Relaxed structures from a DFT study of S on O's site near the interface of amorphous HfO2 on monolayer MoS2

They can include metastable forms and reference structures, such as a clean host or a free molecule. Learned potentials proposed many of the starting structures, and made any amorphous part.

A periodic cell (H16Hf92Mo32O191S65, charge +4), relaxed in HSE06+D3(BJ):
396
Lattice="12.6898 10.9897 0 -12.6898 10.9897 0 0 0 19.6023" pbc="T T T"
S -5.026 7.015 1.55
S 7.674 6.997 1.537
S 9.276 9.78 1.524
S 7.664 12.507 1.542
S -1.821 17.976 1.516
S 1.358 17.991 1.542
S -0.215 20.76 1.505
S 1.354 1.521 1.568
S -3.41 4.239 1.572
S 2.937 4.248 1.605
S -0.225 4.252 1.581
S -1.819 6.956 1.566
S 1.374 6.975 1.575
S 4.505 7.012 1.595
S -9.742 9.776 1.555
S -6.607 9.779 1.593
S -3.464 9.822 1.594
S 2.969 9.767 1.571
S 6.089 9.772 1.574
S -8.181 12.51 1.59
S -5.019 12.512 1.582
S -1.84 12.534 1.604
S 1.349 12.529 1.589
S 4.493 12.51 1.578
S 10.869 12.523 1.566
S -6.599 15.243 1.58
S -3.408 15.236 1.578
S -0.234 15.238 1.574
S 6.086 15.248 1.566
S 2.926 15.252 1.595
S 4.501 18.019 1.588
S -0.19 9.772 1.659
Mo -1.808 19.826 3.024
Mo -0.239 0.587 3.082
Mo 1.345 3.336 3.133
Mo -1.824 3.351 3.118
Mo -6.594 6.097 3.1
Mo -3.436 6.085 3.082
Mo -0.226 6.087 3.112
Mo 2.941 6.081 3.133
Mo 6.105 6.095 3.102
Mo -5.024 8.84 3.097
Mo -1.855 8.814 3.06
Mo 1.402 8.809 3.101
Mo 4.527 8.846 3.12
Mo 7.687 8.836 3.062
Mo -8.181 8.851 3.117
Mo -9.767 11.591 3.118
Mo -6.6 11.596 3.13
Mo -3.43 11.61 3.132
Mo -0.234 11.629 3.124
Mo 2.92 11.591 3.126
Mo 6.093 11.594 3.104
Mo 9.261 11.595 3.07
Mo -8.169 14.331 3.134
Mo -5.007 14.346 3.111
Mo 1.347 14.342 3.136
Mo 4.513 14.337 3.118
Mo 7.678 14.331 3.088
Mo -1.827 14.354 3.134
Mo -3.42 17.089 3.072
Mo -0.235 17.086 3.078
Mo 2.93 17.089 3.112
Mo 1.351 19.83 3.063
S 9.294 9.728 4.547
S 1.316 1.487 4.64
S -3.432 4.264 4.635
S -5.008 7.009 4.631
S -1.857 7.003 4.606
S 7.7 7.025 4.617
S -9.782 9.749 4.639
S -3.419 9.726 4.602
S -0.233 9.725 4.578
S 6.13 9.756 4.64
S 7.683 12.504 4.628
S 10.839 12.479 4.623
S -3.423 15.285 4.647
S 6.109 15.256 4.635
S -1.837 18.017 4.578
S 1.341 18.014 4.624
S 4.519 18.004 4.647
S -0.236 20.716 4.576
S -0.242 4.268 4.659
S 2.943 4.25 4.676
S 1.363 6.998 4.663
S 4.539 7.011 4.656
S 2.943 9.75 4.66
S -6.593 9.754 4.663
S -8.186 12.499 4.67
S -5.021 12.524 4.666
S -1.849 12.514 4.671
S 1.332 12.506 4.664
S 4.515 12.505 4.656
S -6.579 15.267 4.653
S -0.239 15.289 4.654
S 2.945 15.266 4.665
H 9.032 10.137 6.648
H -3.624 10.117 6.734
H -1.414 7.41 6.934
H -1.393 18.425 6.892
H -3.678 3.387 7.098
H -3.665 14.34 7.146
O -10.182 12.995 7.214
O 2.46 12.993 7.21
O -0.625 2.568 7.311
O -0.542 7.502 7.329
O -0.842 10.656 7.259
O 11.881 10.653 7.254
O 9.14 10.799 7.335
O -0.545 18.499 7.34
O -3.565 10.794 7.412
O -0.656 13.555 7.355
H 6.26 16.397 7.373
O -6.001 6.268 7.497
Hf 10.727 12.183 7.523
H -6.379 16.364 7.465
O 1.604 4.741 7.592
O 6.73 6.241 7.578
O 3.643 6.59 7.634
Hf -1.988 12.185 7.62
O 1.568 15.734 7.594
O 3.61 17.595 7.602
O -8.395 9.775 7.828
O 4.285 9.786 7.808
O -7.352 14.833 7.827
O 5.299 14.86 7.759
O -10.8 9.757 7.948
O 1.881 9.762 7.933
O -3.72 13.761 7.921
O 8.953 13.807 7.878
O 5.14 12.07 8.232
Hf 3.568 15.713 8.236
Hf 1.047 2.829 8.3
Hf 3.599 4.699 8.271
O -1.682 5.013 8.306
Hf -9.604 11.477 8.314
Hf 3.064 11.486 8.299
O -7.516 12.036 8.284
Hf 1.023 13.829 8.324
O -1.694 15.985 8.314
O 7.543 8.989 8.444
Hf -0.058 9.279 8.357
Hf -0.047 20.268 8.384
Hf 0.107 5.804 8.524
O -5.133 8.949 8.513
Hf 0.083 16.805 8.53
Hf -9.466 8.204 8.605
Hf 3.243 8.204 8.596
Hf 6.554 13.575 8.616
Hf -6.117 13.526 8.686
Hf 5.961 10.224 8.808
Hf -6.727 10.171 8.864
O 1.289 7.501 9.034
O 1.272 18.485 9.049
Hf -5.525 7 9.204
Hf 7.199 7.081 9.237
O 7.475 11.662 9.223
O 1.04 1.09 9.273
O -5.193 11.615 9.329
O 1.009 12.091 9.294
O -3.615 6.406 9.372
O -2.006 8.803 9.371
Hf -3.601 10.035 9.449
Hf 9.096 10.055 9.365
O 10.449 11.694 9.421
O -3.613 17.382 9.42
O -2.005 19.814 9.386
Hf -3.089 4.373 9.534
O -7.411 8.045 9.543
O -2.235 11.682 9.523
O 7.466 15.357 9.526
O 2.961 3.175 9.574
O 5.283 8.069 9.56
O 2.944 14.186 9.553
O -5.166 15.245 9.599
Hf -3.067 15.376 9.578
O 0.549 4.231 9.836
O 0.539 15.228 9.872
O 3.669 16.525 10.135
O 3.702 5.499 10.17
O 0.409 9.694 10.317
O -9.546 11.14 10.324
O 3.118 11.154 10.314
O 0.421 20.666 10.347
O -0.468 6.525 10.433
O -0.515 17.517 10.418
O -1.6 3.162 10.523
O 5.942 13.517 10.49
O -6.737 13.469 10.57
O -1.615 14.137 10.614
O 3.046 8.255 10.729
O 5.756 10.569 10.745
O 3.041 19.265 10.733
Hf -2.501 7.302 10.847
O 8.426 8.521 10.811
O -6.923 10.507 10.8
O -4.226 8.502 10.887
Hf -2.489 18.323 10.898
O -6.222 6.182 11.047
O 6.493 6.164 11.039
O 8.535 13.626 11.02
Hf 0.903 7.947 11.112
Hf -11.547 11.476 11.161
Hf 1.14 11.478 11.17
O -4.159 13.545 11.189
Hf 0.869 18.897 11.154
O -2.441 5.308 11.308
Hf 4.628 6.935 11.256
O 8.863 10.91 11.28
Hf 10.291 12.542 11.298
Hf 4.602 17.949 11.257
Hf 2.977 3.929 11.442
O -3.794 10.866 11.403
Hf 7.098 12.036 11.379
Hf -2.406 12.519 11.411
Hf 2.911 14.987 11.395
O -2.442 16.314 11.354
Hf -0.494 4.638 11.548
Hf -5.607 11.979 11.472
Hf 6.841 15.127 11.514
Hf -5.825 15.095 11.562
Hf -0.513 15.649 11.591
Hf 4.025 10.151 11.809
Hf -8.686 10.164 11.862
O 1.473 16.415 11.939
O 1.515 5.315 11.967
O -1.076 8.277 12.036
O 1.726 13.287 12.049
O 1.791 2.259 12.079
O -1.057 19.215 12.111
O -0.666 0.752 12.188
O 4.861 15.187 12.244
O -0.652 11.683 12.293
O -7.785 15.18 12.302
O 2.038 10.145 12.44
O -7.531 8.55 12.498
O 5.206 8.566 12.466
O -10.643 10.235 12.491
Hf 8.251 9.28 12.718
Hf -4.414 9.241 12.81
O -4.506 4.664 13.046
O -3.384 7.327 13.007
O 1.461 7.815 13.018
O 6.825 13.39 13.016
O -3.424 18.367 12.954
O 1.532 18.861 13.014
O 3.763 6.5 13.103
O 7.105 10.854 13.131
O 4.468 11.521 13.082
O -8.144 11.588 13.057
O -5.848 13.363 13.139
O -4.484 15.61 13.065
O 3.753 17.446 13.098
O -5.568 10.808 13.226
O -0.426 3.517 13.299
O 9.769 12.654 13.282
O -0.415 14.587 13.366
O 9.939 9.814 13.5
O -2.881 12.568 13.454
O -0.54 6.076 13.552
O 2.734 15 13.64
O 2.795 3.973 13.692
O -0.482 17.152 13.669
O -2.778 9.719 13.766
Hf 1.823 6.015 13.938
Hf -1.528 7.884 13.882
Hf 1.773 17.057 13.958
Hf -1.655 18.942 14.015
Hf 1.31 2.548 14.092
Hf 11.157 11.335 14.113
Hf 1.266 13.597 14.052
O -6.649 5.906 14.178
O 6.04 5.927 14.176
Hf -1.486 11.254 14.202
Hf 8.485 13.966 14.247
Hf -7.721 7.67 14.32
Hf 5.045 7.708 14.303
O 7.206 8.287 14.342
Hf 1.618 9.399 14.334
Hf -4.185 13.963 14.324
Hf 4.609 15.436 14.347
Hf 4.65 4.447 14.425
Hf -4.639 6.252 14.409
O -5.541 8.251 14.376
Hf -6.804 11.888 14.446
Hf 5.883 11.861 14.396
Hf -4.618 17.242 14.37
Hf 1.588 20.424 14.373
O -0.411 9.498 14.51
O -0.459 20.564 14.537
O 1.71 11.507 14.562
O -11.032 11.514 14.662
O -9.133 9.105 14.839
O 3.532 9.009 14.886
Hf -1.153 4.647 14.98
O 4.79 13.497 15.064
O -2.682 17.178 15.11
O 0.887 4.574 15.241
O -7.9 13.489 15.163
Hf -1.108 15.82 15.16
O -0.274 1.792 15.317
O -2.504 6.332 15.256
O -0.241 12.697 15.326
O 0.937 15.534 15.333
O -2.53 3.245 15.382
O 3.448 5.842 15.442
O 1.198 7.436 15.37
O 3.465 16.84 15.424
O 1.34 18.511 15.361
O -4.797 4.546 15.541
O 7.485 12.782 15.537
O -2.475 14.249 15.477
O -4.865 15.483 15.543
O 5.755 10.297 15.659
O -6.954 10.351 15.737
O -5.129 12.708 15.659
O 10.191 11.535 15.803
O 9.821 8.734 15.889
O 2.2 2.593 16.078
O -2.06 11.248 16.141
O 2.292 13.589 16.058
O -7.469 7.81 16.33
O 5.355 7.816 16.299
O 7.891 6.907 16.446
O -3.494 8.902 16.383
O -0.722 17.516 16.435
O -4.941 6.898 16.542
Hf 7.211 8.883 16.512
Hf -5.703 8.949 16.558
O -11.085 9.671 16.627
O 1.56 9.72 16.625
Hf 1.498 11.751 16.559
O 5.258 15.446 16.578
O -7.41 15.525 16.6
Hf -11.466 11.713 16.695
Hf 4.09 9.507 16.824
Hf -8.851 9.492 16.856
Hf -1.501 2.129 17.006
O -0.894 4.238 17.002
Hf -1.521 13.166 16.96
Hf 4.308 13.51 17.05
Hf -8.555 13.428 17.091
Hf -2.538 18.123 17.102
Hf 1.179 4.011 17.22
Hf -2.82 7.133 17.182
O 8.099 10.55 17.185
O 3.445 11.509 17.156
O -0.831 15.069 17.182
Hf 0.801 18.71 17.223
Hf -5.564 5.027 17.342
O -0.89 7.485 17.32
Hf 1.07 7.756 17.264
O -9.417 11.511 17.278
Hf 1.21 14.926 17.274
Hf -5.502 16.105 17.343
Hf 3.848 5.924 17.425
Hf 10.249 10.213 17.358
O 12.052 11.162 17.407
Hf 3.747 16.959 17.419
Hf 7.731 12.542 17.508
O 3.183 7.926 17.75
Hf -2.906 10.338 17.71
Hf -5.138 12.653 17.658
O 1.683 5.92 17.784
O -4.899 10.55 17.753
O 0.419 12.95 17.83
O 1.6 16.857 17.78
O 2.997 18.868 17.767
O 5.791 12.6 17.93
O -1.101 19.486 17.875
O 0.447 2.298 17.957
O 3.201 3.991 18.014
O -7.049 12.641 18.032
O 3.209 14.955 18.026
O 5.795 9.306 18.129
O -3.048 12.418 18.121
O 7.815 14.419 18.15
O 8.941 8.51 18.25
O -7.146 9.295 18.171
O 9.741 12.309 18.168
O -3.519 16.645 18.202
O -3.665 5.683 18.33
O -5.003 14.497 18.28
O 5.673 6.16 18.507
O 5.58 17.045 18.504
O -0.961 10.485 18.572
H -6.888 10.05 18.706
H 6.028 10.052 18.689
H -3.171 15.934 18.745
H -3.304 4.94 18.821
O -2.994 8.496 18.772
H 5.806 7.04 18.874
H -6.955 6.861 19.006
H 8.745 8.36 19.176
S 0.287 9.889 19.244
H -2.477 8.255 19.546

A periodic cell (H16Hf92Mo32O191S65, charge +3, net moment 1 μB), relaxed in HSE06+D3(BJ):
396
Lattice="12.6898 10.9897 0 -12.6898 10.9897 0 0 0 19.6023" pbc="T T T"
S 7.516 6.89 1.532
S -9.916 9.661 1.541
S 9.105 9.671 1.544
S 7.511 12.396 1.546
S -1.99 17.868 1.526
S 1.18 17.874 1.533
S -0.393 20.652 1.516
S 1.178 1.411 1.568
S -3.565 4.15 1.586
S 2.749 4.146 1.59
S -0.402 4.158 1.593
S -5.168 6.907 1.564
S -1.985 6.89 1.616
S 1.168 6.899 1.595
S 4.321 6.901 1.571
S 2.741 9.65 1.588
S -6.759 9.661 1.59
S -3.589 9.671 1.62
S 5.909 9.657 1.568
S -8.35 12.396 1.569
S -5.164 12.391 1.584
S 1.148 12.372 1.622
S 4.318 12.384 1.572
S 10.705 12.415 1.587
S -6.763 15.131 1.558
S -3.562 15.12 1.585
S -0.409 15.11 1.584
S 2.741 15.115 1.583
S 5.925 15.131 1.554
S 4.334 17.897 1.564
S -0.434 9.659 1.687
S -1.989 12.383 1.651
Mo -1.979 19.714 3.04
Mo -0.402 0.476 3.095
Mo -1.988 3.246 3.132
Mo 1.174 3.227 3.131
Mo -6.761 5.981 3.085
Mo -3.598 5.98 3.116
Mo -0.402 5.978 3.143
Mo 2.763 5.978 3.12
Mo 5.932 5.985 3.079
Mo -8.351 8.735 3.098
Mo -5.191 8.726 3.113
Mo 1.18 8.718 3.145
Mo 4.341 8.73 3.107
Mo 7.51 8.724 3.063
Mo -9.934 11.478 3.104
Mo -6.768 11.485 3.116
Mo 2.752 11.473 3.138
Mo 5.926 11.481 3.096
Mo 9.096 11.485 3.088
Mo -8.342 14.222 3.108
Mo -5.175 14.232 3.104
Mo 1.171 14.217 3.143
Mo 4.344 14.218 3.103
Mo 7.515 14.222 3.088
Mo -3.587 16.978 3.078
Mo -0.404 16.97 3.081
Mo 2.76 16.966 3.088
Mo 1.182 19.714 3.057
Mo -2.011 8.717 3.157
Mo -3.604 11.485 3.16
Mo -0.417 11.472 3.195
Mo -1.993 14.236 3.153
S 1.165 1.376 4.642
S -3.603 4.148 4.649
S -5.194 6.894 4.637
S 4.367 6.896 4.634
S 7.518 6.91 4.607
S -9.944 9.634 4.624
S 5.946 9.642 4.63
S 9.112 9.613 4.561
S -8.353 12.392 4.648
S 4.357 12.394 4.65
S 7.509 12.395 4.631
S 10.683 12.375 4.636
S 5.935 15.144 4.621
S -6.757 15.159 4.629
S 2.782 15.151 4.649
S -2 17.901 4.593
S 1.185 17.894 4.611
S 4.345 17.886 4.621
S -0.399 20.601 4.582
S 2.78 4.145 4.657
S -0.401 4.152 4.671
S -2.022 6.872 4.668
S 1.199 6.883 4.676
S -6.777 9.645 4.654
S -3.621 9.618 4.652
S -0.403 9.607 4.686
S 2.776 9.635 4.668
S -5.207 12.417 4.667
S -2.028 12.405 4.709
S 1.18 12.39 4.69
S -3.601 15.173 4.65
S -0.402 15.179 4.662
H 9.027 10.156 6.633
H -3.644 10.134 6.744
H -1.4 7.431 6.937
H -1.36 18.454 6.881
H -3.666 3.414 7.099
H -3.659 14.348 7.126
O 11.938 10.694 7.246
O -10.151 13.017 7.197
O 2.498 13.033 7.206
O -0.599 2.591 7.299
O -0.533 7.528 7.341
O -0.79 10.704 7.298
O 9.191 10.804 7.324
O -0.51 18.534 7.325
O -3.516 10.793 7.432
O -0.634 13.58 7.361
H 6.297 16.422 7.397
O -5.959 6.291 7.524
Hf 10.756 12.203 7.502
H -6.339 16.37 7.482
O 1.638 4.766 7.587
O 6.781 6.242 7.591
O 3.682 6.61 7.642
Hf -1.969 12.211 7.62
O 1.611 15.766 7.593
O 3.653 17.62 7.623
O -8.347 9.808 7.83
O 4.324 9.825 7.792
O -7.303 14.858 7.843
O 5.343 14.893 7.775
O -10.752 9.796 7.948
O 1.919 9.797 7.937
O -3.702 13.78 7.909
O 8.969 13.836 7.883
O 5.188 12.107 8.225
Hf 1.077 2.852 8.28
Hf 3.637 4.717 8.27
O -1.647 5.03 8.31
Hf -9.554 11.516 8.311
Hf 3.105 11.523 8.293
O -7.462 12.062 8.282
Hf 1.054 13.86 8.313
Hf 3.61 15.736 8.253
O -1.652 16.024 8.293
O 7.588 9.02 8.427
Hf -0.02 9.304 8.363
Hf -0.003 20.302 8.371
Hf 0.141 5.83 8.517
O -5.082 8.969 8.53
Hf 0.127 16.841 8.519
Hf -9.422 8.241 8.602
Hf 3.28 8.241 8.576
Hf 6.607 13.605 8.617
Hf -6.061 13.547 8.686
Hf 6.004 10.257 8.788
Hf -6.677 10.193 8.867
O 1.324 7.528 9.016
O 1.312 18.523 9.037
Hf -5.472 7.022 9.225
Hf 7.248 7.117 9.228
O 7.523 11.69 9.213
O 1.082 1.124 9.267
O -5.142 11.635 9.348
O 1.072 12.128 9.294
O -3.56 6.434 9.401
O -1.951 8.831 9.404
Hf 9.14 10.08 9.354
O 10.486 11.721 9.407
O -3.566 17.41 9.416
O -1.956 19.844 9.377
Hf -3.046 4.399 9.548
O -7.362 8.077 9.547
O 5.33 8.097 9.527
Hf -3.548 10.054 9.467
O -2.208 11.719 9.535
O 7.51 15.398 9.537
O 3.001 3.186 9.565
O 2.977 14.217 9.564
O -5.096 15.244 9.611
Hf -3.008 15.411 9.567
O 0.586 4.25 9.821
O 0.557 15.259 9.85
O 3.742 5.507 10.165
O 3.733 16.541 10.152
O 0.459 9.73 10.322
O -9.5 11.179 10.323
O 3.184 11.184 10.308
O 0.464 20.705 10.334
O -0.423 6.542 10.437
O -0.461 17.551 10.415
O -1.55 3.181 10.524
O 5.99 13.545 10.491
O -6.68 13.489 10.573
O -1.578 14.161 10.623
O 3.094 8.284 10.698
O 5.816 10.593 10.726
O 3.084 19.299 10.723
O 8.474 8.547 10.797
O -6.882 10.532 10.8
Hf -2.449 7.327 10.883
O -4.177 8.532 10.908
Hf -2.436 18.354 10.893
O 6.533 6.179 11.014
O 8.584 13.651 11.007
O -6.178 6.215 11.066
Hf 0.946 7.971 11.097
Hf 0.91 18.942 11.145
Hf 4.669 6.967 11.218
Hf -11.502 11.512 11.152
Hf 1.207 11.512 11.167
O -4.113 13.552 11.24
O -2.381 5.327 11.328
Hf -8.042 6.998 11.253
O 8.907 10.936 11.272
Hf 10.334 12.56 11.289
O -2.387 16.346 11.341
Hf 3.029 3.944 11.438
O -3.734 10.888 11.428
Hf 7.141 12.062 11.376
Hf -2.353 12.541 11.433
Hf 2.984 15 11.416
Hf -0.437 4.648 11.54
Hf -5.56 12 11.48
Hf 6.889 15.155 11.521
Hf -5.776 15.119 11.562
Hf -0.457 15.679 11.584
Hf 4.098 10.189 11.812
Hf -8.641 10.199 11.86
O 1.537 16.417 11.934
O 1.562 5.323 11.956
O 1.82 2.291 12.077
O -1.015 8.295 12.069
O 1.783 13.315 12.059
O -1.007 19.259 12.102
O -0.62 0.78 12.181
O -0.592 11.701 12.308
O -7.735 15.184 12.294
O 4.924 15.202 12.265
O 5.302 8.585 12.404
O 2.121 10.202 12.426
O -7.494 8.585 12.502
O -10.6 10.265 12.481
Hf 8.306 9.308 12.704
Hf -4.332 9.283 12.833
O -3.364 18.395 12.939
O -4.453 4.697 13.037
O -3.318 7.37 13.006
O 1.553 7.839 12.965
O 4.566 11.598 13.032
O 6.896 13.423 13.016
O 1.586 18.89 12.998
O 3.837 6.521 13.076
O 7.165 10.88 13.129
O -8.089 11.617 13.058
O -4.42 15.63 13.054
O 3.804 17.477 13.094
O -5.516 10.834 13.234
O -5.813 13.391 13.159
O -0.379 3.574 13.32
O 9.824 12.686 13.276
O -0.364 14.618 13.358
O 9.995 9.842 13.493
O -2.811 12.571 13.49
O -0.446 6.142 13.626
O -0.429 17.184 13.625
O 2.854 3.987 13.683
O 2.799 15.024 13.655
O -2.712 9.749 13.837
Hf 1.898 6.042 13.924
Hf -1.456 7.91 13.929
Hf 1.838 17.088 13.946
Hf -1.598 18.973 14.014
Hf 1.355 2.587 14.097
Hf 11.208 11.364 14.108
Hf 1.322 13.624 14.069
O -6.605 5.943 14.178
O 6.109 5.923 14.157
Hf 5.14 7.726 14.242
Hf -1.38 11.275 14.219
Hf 8.552 14.006 14.249
Hf -7.669 7.701 14.319
O 7.267 8.31 14.314
Hf 1.731 9.418 14.302
Hf -4.135 13.984 14.312
Hf 4.714 4.449 14.417
Hf -4.586 6.285 14.396
O -5.483 8.289 14.38
Hf 5.952 11.913 14.393
Hf 4.67 15.467 14.366
Hf -4.559 17.264 14.355
Hf 1.645 20.454 14.362
O -0.312 9.519 14.516
Hf -6.751 11.914 14.452
O -0.401 20.593 14.532
O 1.728 11.552 14.572
O 3.699 9.109 14.724
O -10.976 11.546 14.655
O -9.072 9.151 14.836
Hf -1.094 4.71 15.021
O 4.84 13.527 15.082
Hf -1.05 15.863 15.115
O -2.634 17.201 15.091
O -2.549 6.322 15.219
O -7.854 13.499 15.171
O -0.222 1.811 15.316
O 0.952 4.605 15.257
O 1.444 7.501 15.301
O -0.215 12.766 15.322
O 0.992 15.579 15.317
O 1.427 18.546 15.345
O -2.467 3.285 15.385
O 3.523 5.816 15.434
O 3.525 16.879 15.426
O -4.767 4.576 15.528
O 7.549 12.822 15.538
O -2.431 14.305 15.453
O -4.81 15.503 15.536
O -6.889 10.384 15.749
O 5.832 10.377 15.673
O -5.063 12.728 15.673
O 10.238 11.565 15.794
O 9.873 8.764 15.875
O 2.254 2.617 16.081
O 2.323 13.615 16.077
O 5.418 7.872 16.23
O -1.895 11.234 16.222
O -7.413 7.841 16.333
O -0.669 17.612 16.341
O 7.942 6.938 16.427
O -4.872 6.938 16.539
Hf 7.256 8.926 16.505
O -3.468 8.955 16.465
O 1.873 9.71 16.474
Hf -5.66 8.975 16.57
O -11.034 9.7 16.618
Hf 1.561 11.749 16.593
O -7.343 15.52 16.612
O 5.32 15.492 16.581
Hf 4.119 9.528 16.735
Hf -11.418 11.739 16.689
O -0.784 7.317 16.851
Hf -8.802 9.526 16.855
Hf -1.478 13.265 16.934
Hf -1.45 2.153 17.005
O -0.839 4.246 17.026
Hf -2.719 7.186 17.145
Hf -8.506 13.449 17.097
Hf 4.354 13.548 17.065
O -0.798 15.171 17.148
Hf -2.485 18.151 17.084
Hf 1.234 4.031 17.231
Hf 1.176 7.771 17.209
O 8.15 10.588 17.187
O 3.507 11.567 17.176
Hf 0.85 18.752 17.202
Hf -5.491 5.07 17.338
Hf 10.294 10.242 17.348
O -9.368 11.534 17.281
Hf 1.255 14.98 17.264
Hf -5.446 16.139 17.33
Hf 3.907 5.922 17.418
O 12.102 11.178 17.397
Hf 3.807 17.003 17.423
Hf 7.785 12.582 17.513
O 3.28 7.907 17.684
Hf -2.843 10.41 17.749
Hf -5.093 12.691 17.674
O 1.737 5.938 17.792
O -4.82 10.584 17.805
O 0.428 13.073 17.83
O 1.638 16.912 17.77
O 3.054 18.91 17.768
O -1.055 19.498 17.878
O 0.502 2.309 17.956
O 3.253 4.002 18.027
O -6.998 12.653 18.038
O 5.855 12.686 17.955
O 3.254 15.014 18.017
O 5.83 9.309 18.098
O -2.971 12.474 18.121
O 7.933 14.47 18.121
O 8.989 8.537 18.226
O -7.091 9.34 18.168
O 9.798 12.325 18.166
O -3.465 16.673 18.188
O -3.592 5.795 18.349
O -4.954 14.531 18.283
O 5.735 6.221 18.469
S 0.041 10.58 18.513
O 5.644 17.068 18.505
O -2.353 8.627 18.703
O 0.349 9.07 18.671
H 6.044 10.032 18.694
H -6.845 10.099 18.705
H 5.848 7.123 18.792
H -3.124 15.977 18.753
H -3.226 5.074 18.869
H -6.886 6.825 19.087
H 8.811 8.426 19.162
H -1.521 8.522 19.182
